| Crystal | Space group | Case | Functional | Remark | Result |
|---|---|---|---|---|---|
| AlBr₂/D0_23-ZrAl₃(110) (Al-terminated) | - | - | rev-vdW-DF2 | this method missed its lab check | formation energy w.r.t. Al(s) + HBr(g) + H₂(g) -3.56 eV |
| clean GaAs(111)B-2×2 | - | reaction H2S(g) → SH* + H* (dissociative adsorption) at two atoms of one trimer (bare As and bare As), 1.66 nm² cell | HSE06-D3(BJ)//r2SCAN+rVV10 | not checked against measurements | E_ads of the unreacted molecule (negative = bound) -0.33 eV |
| α-cristobalite SiO2(101) with 4.9 single silanols per nm² | - | I atom (in HIOSb; bonded to Sb; accepting an H bond from O) of the adsorbed product of the step O-SbI2* + H2O → O-SbI(OH)* + HI (earlier: SbI3 binds at O-H and loses I as HI), coverage 0.61 per nm² | r2SCAN ΔSCF on r2SCAN+rVV10 geometries | not checked against measurements; the product may have lower forms | initial-state component of the I 3d5/2 binding energy shift with respect to I bound to Sb in gaseous SbI₃ 0.28 eV |
| decomposition of surface-bound MoOCl₃ to surface-bound MoCl₃ and O on Mo(110) with 10.7 coadsorbed Si atoms per nm² | - | 1.12 nm² cell | rev-vdW-DF2 | this method missed its lab check on clean surfaces' barriers; the surface itself rearranges; only an estimate, as no saddle converged | transition-state energy relative to the adsorbed reactant 0.05 eV; energy of the activated complex relative to the reactant in the gas phase -2.34 eV; transition-state destabilization relative to the clean surface, both energies referenced to the gas (positive = less stable) 2.46 eV |
| lone zirconium atom on a free-standing one-layer 1H-MoTe₂ membrane with one vacant Te column (two Te atoms missing) | - | - | r2SCAN+rVV10 | this method missed its lab check | saddle-point energy for permeation relative to the free atom -5.10 eV; formation energy of the pass-through transition state, referenced to bulk Zr 0.86 eV; transition-state energy for passing through the sheet, relative to an adatom on the pristine sheet -2.86 eV |
| reaction TiCpCl3* → TiCpCl2* + Cl* on Al-terminated Al3Ti(110) precovered with 7.1 CH3 per nm² | - | 1.4 nm² cell | harmonic transition-state theory on rev-vdW-DF2 | this method missed its lab check on clean surfaces' barriers; the layer has a lower arrangement that the search missed; the saddle has no imaginary mode on a rigid slab; the program warned about an electronic state; the search may have missed a lower arrangement of the layer; the layer is metastable; may be too fast, as any rise to the separated fragments isn't counted | log10 of the reactive sticking probability at 300 °C, assuming no blocking by the layer -9.2 |
| gallium nitride (GaN) | P6₃mc | decohesion at a (101̄0) layer of interstitial copper atoms, wurtzite structure, 1.51 Cu per nm² or 1 per 4 primitive cells of the plane, neutral cell, cut between atomic planes 1.84 Å apart, with Ga and N outermost on both sides | HSE06 on r2SCAN geometries | not checked against measurements | segregation energy per Cu atom from the bulk to the relaxed fracture surface (negative for an embrittler) -4.60 eV; relative change in relaxed cleavage energy compared with the pristine crystal -31.1 %; relaxed W_sep (total for the two surfaces) 2.47 J/m2 |
| amorphous In-Ga-O with In:Ga = 1:2 | - | metal atom (of those within 4 Å) whose 1s level changes most at interstitial H (charge +1) | LAK on r2SCAN geometries | such values missed their lab check, which had only other elements; a learned potential made the glass; some sites aren't minima in HSE06; some sites include a lasting rearrangement of the glass | mean absolute ¹¹⁵In NQCC (C_Q) for 11 sites occupied by In 239 MHz; min. absolute ¹¹⁵In QCC (C_Q, 11 In sites) 143 MHz; largest ¹¹⁵In NMR quadrupolar coupling magnitude C_Q among 11 sites where the atom in question is indium 422 MHz; 1σ width of the distribution of indium-115 quadrupolar coupling (C_Q) magnitudes over 11 In sites 86 MHz; unsigned ¹¹⁵In QCC (C_Q), avg. of the 3 sites with In–O CN of 5 205 MHz; unsigned ¹¹⁵In QCC (C_Q), avg. of the 7 sites with In–O CN of 6 249 MHz |
| H interstitial in amorphous Ga-Sn-O (Ga:Sn = 1:1) | - | charge +1, as a hydroxyl whose O is bonded to Sn at 2.12 Å, Sn at 2.13 Å, with the next O 2.05 Å from H | r2SCAN | a learned potential made the glass; this method's wavenumbers just missed their lab check | harmonic ν(O-H) 3531 cm-1; length of the O–H bond 0.976 angstrom; net atomic charge of H from Bader analysis 0.60 e |
| the aqueous cleavage of the Nb-N bond of NbO(OH)2-NHNbO(OH)2 (a cluster model of the oxidised surface of a nitride of Nb) by HF with H3O⁺ | - | 3 further explicit waters, etchant at 1 mol/L, its parts already together, a path on which the metal first binds the new group | ωB97M-V/C-PCM//B3LYP-D4 | this method missed its lab check; the change with temperature is unreliable; the metal has fewer neighbors than in many solids, so may react far more easily than its film; the metal may hold too few waters; ωB97M-V's barriers on metals are below measured ones; forms with a further bridge, which can be much lower, were left out | lg(k/s⁻¹) per bond from Eyring theory at 80 °C and c(preassociated etchant) = 1 mol/L 8.5 |
| F_ad on free-standing 1L 2H-WSe₂ at ε_biax = −2% | - | - | r2SCAN+rVV10 | such values missed their lab check | E(+1/0) - E_VBM -0.18 eV; donor ionization energy (+1/0) 1.95 eV; CTL (+1/0) w.r.t. vacuum -5.45 eV; acceptor ionization energy (0/−1) 0.50 eV; E_CBM - E(0/−1) 1.27 eV; CTL (0/-1) w.r.t. vacuum -4.77 eV |
| Al(hfac)Cl2 adsorbed on Al/Cu-terminated θ-CuAl2(101) | - | hfac: hexafluoroacetylacetonate | rev-vdW-DF2 | the surface itself rearranges | ΔE_ZPE,ads -0.04 eV; net atoms-in-molecules (AIM) charge of the adsorbate -1.77 e; ΔΦ upon adsorption (1 adsorbate per 1.88 nm²) 0.58 eV; maximum harmonic vibrational wavenumber of the adsorbate 3075 cm-1 |
| Mn substituting for Cu at the coincidence interface of Al-terminated θ-CuAl2(001) with two sheets of graphene | - | most stable site, one solute atom per 1.08 nm², matched at 3:20 surface cells, rotated by 15°, graphene strained by 3.5% and -0.4% | r2SCAN+rVV10 | an idealized interface, with no sites tried inside the graphene | solute-to-nearest-Al distance for the Mn solute 2.49 angstrom; solute-to-nearest-Cu distance for the Mn solute 2.50 angstrom; Bader charge on the Mn solute atom -2.04 e; Hirshfeld-partitioned magnetic moment of solute Mn 2.74 μB; volume of the Voronoi polyhedron around the Mn solute 14.0 Å^3 |
| Rh(Me-amd)(CO)2 adsorbed on Rh(111) precovered with 6.4 CH3 per nm² | - | 1.57 nm² cell, Me-amd: N,N'-dimethylacetamidinate | RPBE//rev-vdW-DF2 | the same calculation in rev-vdW-DF2 missed its lab check on clean surfaces | ΔE_ads (negative for stable adsorption) 0.01 eV |
| transition state of the gas-phase protolysis Sc(Me-amd)3 + CH3OH → Sc(Me-amd)2(CH3O) + HMe-amd | - | singlet path; HMe-amd: N,N'-dimethylacetamidine, Me-amd: N,N'-dimethylacetamidinate | ωB97X-D3(BJ) | - | interatomic distance R(H-N) of the incipient bond 1.47 angstrom; Mayer bond order between the bond-forming H and N atoms 0.23 |
| W(001)/orthorhombic Hf₀.₅Zr₀.₅O₂/W(001) stack with 6.0 extra O atoms per nm² | - | W atom (bonded to 1 H at 1.87 Å, 2 O at 2.03 to 2.08 Å and 6 W at 2.72 to 3.27 Å; bonded to the added H; in the electrode's outer plane that the polarization points away from) at interstitial H (0.9 Å outside the electrode's outer plane that the polarization points away from) in a stack | r2SCAN ΔSCF | atoms' shifts narrowly missed their lab check; one small model of the interface; the stack has a lower, rebuilt form | ΔBE (W 4f, same atom, with defect minus without) 0.16 eV |